Simulation summary

With DFT-PBEsol, we obtain for lithium calcium iron arsenide (LiCaFeAs₂) [P4/nmm] a heat of formation of -0.71 eV/atom.
Calculations on intermetallic Li₅NbAl₂ [R3̄m] with DFT (r2SCAN) yield a computed energy gap of 0.00 eV.